First-principles data

LAK predicts that CoGa3 [P42/mnm] has a spin moment per Co atom of 1.09 Bohr magnetons.